First-principles data

compound & symmetry & case & functional & result \\
\hline
NbS$_{3}$-I & P$\bar{1}$ & N dopant on a S site, site 2i at 0.04 0.13 0.84, in the growth that favours it most & r²SCAN+rVV10 with HSE06 band edges & formation energy (charge +1, Fermi level at VBM) 1.43 eV; formation energy (charge 0, Fermi level at VBM) 1.93 eV; formation energy (charge -1, Fermi level at VBM) 2.85 eV \\
S8 Zr5 & R$\bar{3}$m & (10$\bar{1}$1) facet, top layer a half-occupied layer of S, then 2 Zr & r2SCAN & vacuum work function 5.37 eV \\